Calculated properties

| crystal | case | functional | remark | result |
|---|---|---|---|---|
| Si$_{0.5}$Ge$_{0.5}$(100)-(2×1) surface, each dimer atom capped by one F | etch step (*Si)GeF3 + F2(g) → *SiF + GeF4(g) (F2 breaking the last Ge-Si back bond; once the site has reacted with 2 F2), initial bond lengths at one Ge site: Ge–F 1.70, 1.74, 1.75 Å, Ge–Si 2.38 Å, cell area 1.22 nm² | r2SCAN+rVV10 | one random arrangement of the alloy | equilibrium length of the newly formed Si-F bond in the optimized product structure 1.61 Å |
| Si(100)(2×1)-F, one F atop each dimer atom | etch step (*Ge)(*Si)(*SiF)SiF + HF(g) → (*Ge)(*Si)SiF2 + *SiHF (HF breaking the Si-Si dimer bond; Ge in place of one of the site's Si neighbours), cell area 1.18 nm² | r2SCAN+rVV10 | - | equilibrium length of the newly formed Si-F bond in the optimized product structure 1.59 Å; equilibrium length of the newly formed Si-H bond in the optimized product structure 1.48 Å |
| a-SiO$_2$ (4.1 Si-CH$_3$/nm²) | etch step (*O)2Si(CH3)2 + HF(g) + HF(g) → (*O)SiF(CH3)2 + *OH + HF(g) (HF breaking the Si-O back bond, with a second HF as the proton's relay), central Si with r(Si–O) = 1.64, 1.65 Å and r(Si–C) = 1.84, 1.85 Å before reaction, scissile bond 1.65 Å, A$_{cell}$ = 1.45 nm² | r2SCAN+rVV10 | may include the release of crowding strain; one patch of a glass that a learned potential made; one site of one small amorphous model | Si–F distance of the newly created bond at the product geometry 1.62 Å; O–H distance of the newly created bond at the product geometry 0.97 Å |
| β-Si$_3$N$_4$(0001) with 6.0 × 10¹⁴ NH$_2$/cm² and 6.0 × 10¹⁴ NH/cm² | etch step (*N)2(*NH)Si(CF3) + HF(g) → (*N)2SiF(CF3) + *NH2 (HF breaking the Si-N back bond (to *NH)), in-plane cell area of 1.50 nm² | r2SCAN+rVV10 | - | Si–F distance of the newly created bond at the product geometry 1.67 Å; N–H distance of the newly created bond at the product geometry 1.00 Å |